DFT results

orthorhombic NaV₂O₄ (Pmmn) | r2SCAN+U | gap slope with pressure: -17.1 meV/GPa | calculated gap slope with log volume: 1.29 eV | calculated least direct gap slope with log volume: 1.29 eV | log moment slope with log volume: 0.09 | hydrostatic bulk modulus: 75.2 GPa
triclinic C₁₃H₁₄O₄ (P1̄) | r2SCAN+rVV10 | gap slope with pressure: -35.9 meV/GPa | calculated gap slope with log volume: 0.48 eV | calculated least direct gap slope with log volume: 0.37 eV | hydrostatic bulk modulus: 13.4 GPa
orthorhombic Bi₂OS₂ (Cmc2₁) | r²SCAN | gap slope with pressure: 5.0 meV/GPa | calculated gap slope with log volume: -0.23 eV | calculated least direct gap slope with log volume: 0.78 eV | hydrostatic bulk modulus: 45.3 GPa
rhombohedral BaAg₆F₁₂ (R3̄m) | r²SCAN | gap slope with pressure: -16.4 meV/GPa | calculated gap slope with log volume: 0.81 eV | calculated least direct gap slope with log volume: 1.36 eV | log moment slope with log volume: -1.64 | hydrostatic bulk modulus: 49.2 GPa
orthorhombic barium hypophosphite (Ba(H₂PO₂)₂) (Ccce) | r2SCAN+rVV10 | gap slope with pressure: -332 meV/GPa | calculated gap slope with log volume: 5.17 eV | calculated least direct gap slope with log volume: 4.81 eV | hydrostatic bulk modulus: 15.6 GPa
tetragonal CuCoF₄ (I4/mcm) | r2SCAN+U | gap slope with pressure: -3.1 meV/GPa | calculated gap slope with log volume: 0.37 eV | calculated least direct gap slope with log volume: 0.47 eV | log moment slope with log volume: 0.07 | hydrostatic bulk modulus: 120 GPa
InAlP2Se8 (P222) | r2SCAN+rVV10 | gap slope with pressure: 32.1 meV/GPa | calculated gap slope with log volume: -0.34 eV | calculated least direct gap slope with log volume: 0.40 eV | hydrostatic bulk modulus: 10.7 GPa
orthorhombic BaDy₂MnO₅ (Pnma) | r2SCAN+U (remark: 4f levels left out; 4f moments left out) | gap slope with pressure: -28.2 meV/GPa | calculated gap slope with log volume: 3.78 eV | calculated least direct gap slope with log volume: 3.82 eV | log moment slope with log volume: 0.04 | hydrostatic bulk modulus: 134 GPa
orthorhombic perovskite NaVF₃ | r2SCAN+U | gap slope with pressure: 39.6 meV/GPa | calculated gap slope with log volume: -2.84 eV | calculated least direct gap slope with log volume: -2.94 eV | log moment slope with log volume: 0.05 | hydrostatic bulk modulus: 71.6 GPa
orthorhombic Li₂PdP₂O₇ (Imma) | r²SCAN | gap slope with pressure: -31.1 meV/GPa | calculated gap slope with log volume: 0.85 eV | calculated least direct gap slope with log volume: 0.68 eV | hydrostatic bulk modulus: 27.3 GPa
C5H8N4O3 (P21) | r2SCAN+rVV10 | gap slope with pressure: -146 meV/GPa | calculated gap slope with log volume: 2.11 eV | calculated least direct gap slope with log volume: 2.34 eV | hydrostatic bulk modulus: 14.5 GPa
trigonal lithium hexafluorohafnate (Li₂HfF₆) (P3̄1m) | r²SCAN | gap slope with pressure: 9.0 meV/GPa | calculated gap slope with log volume: -0.60 eV | calculated least direct gap slope with log volume: -0.68 eV | hydrostatic bulk modulus: 66.4 GPa
Ca3CoN3 (P63/m) | r²SCAN | gap slope with pressure: -13.8 meV/GPa | calculated gap slope with log volume: 1.16 eV | calculated least direct gap slope with log volume: 1.16 eV | log moment slope with log volume: 0.20 | hydrostatic bulk modulus: 84.1 GPa
Sr5Mn2N6 (C2/c) | r²SCAN | gap slope with pressure: -31.7 meV/GPa | calculated gap slope with log volume: 2.52 eV | calculated least direct gap slope with log volume: 2.19 eV | log moment slope with log volume: 0.84 | hydrostatic bulk modulus: 79.5 GPa
perovskite YRuO₃ | r²SCAN | gap slope with pressure: -5.8 meV/GPa | calculated gap slope with log volume: 1.15 eV | calculated least direct gap slope with log volume: 1.18 eV | log moment slope with log volume: 0.52 | hydrostatic bulk modulus: 197 GPa
6H-rubidium magnesium fluoride | r²SCAN | gap slope with pressure: 123 meV/GPa | calculated gap slope with log volume: -8.00 eV | calculated least direct gap slope with log volume: -8.00 eV | hydrostatic bulk modulus: 65.0 GPa
tetragonal B₂AsP (I4̄2d) | r²SCAN | gap slope with pressure: -5.7 meV/GPa | calculated gap slope with log volume: 0.88 eV | calculated least direct gap slope with log volume: 1.16 eV | hydrostatic bulk modulus: 155 GPa
pseudo-orthorhombic CAS2 | r²SCAN | gap slope with pressure: 61.5 meV/GPa | calculated gap slope with log volume: -4.69 eV | calculated least direct gap slope with log volume: -4.69 eV | hydrostatic bulk modulus: 76.2 GPa [lab value: CaAl2Si2O8 (anorthite, P-1): bulk modulus 83.4 GPa (single crystal, 298 K, pressure derivative fixed at 4, single-crystal X-ray diffraction)]
hexagonal MgCrN₂ (P6₃/mmc) | r²SCAN | gap slope with pressure: -11.8 meV/GPa | calculated gap slope with log volume: 2.47 eV | calculated least direct gap slope with log volume: 0.70 eV | log moment slope with log volume: 5.74 | hydrostatic bulk modulus: 210 GPa
KAgF3 (Pnma) | r²SCAN | gap slope with pressure: -43.0 meV/GPa | calculated gap slope with log volume: 2.13 eV | calculated least direct gap slope with log volume: 1.57 eV | log moment slope with log volume: 0.04 | hydrostatic bulk modulus: 49.6 GPa
rhombohedral KNdS₂ (R3̄m) | r2SCAN+rVV10 (remark: 4f levels left out) | gap slope with pressure: -44.1 meV/GPa | calculated gap slope with log volume: 1.97 eV | calculated least direct gap slope with log volume: 2.12 eV | hydrostatic bulk modulus: 44.7 GPa
Ba2SrF8 (C2/m) | r²SCAN | gap slope with pressure: -27.6 meV/GPa | calculated gap slope with log volume: 1.53 eV | calculated least direct gap slope with log volume: 1.52 eV | log moment slope with log volume: 0.03 | hydrostatic bulk modulus: 55.6 GPa
monoclinic C₁₂H₁₆Cl₄N₂Pd (C2/m) | r2SCAN+rVV10 | gap slope with pressure: -9.2 meV/GPa | calculated gap slope with log volume: 0.12 eV | calculated least direct gap slope with log volume: 0.13 eV | hydrostatic bulk modulus: 13.0 GPa
monoclinic C₂H₇O₈PSr (P2₁/c) | r2SCAN+rVV10 | gap slope with pressure: -14.2 meV/GPa | calculated gap slope with log volume: 0.59 eV | calculated least direct gap slope with log volume: 0.23 eV | hydrostatic bulk modulus: 41.6 GPa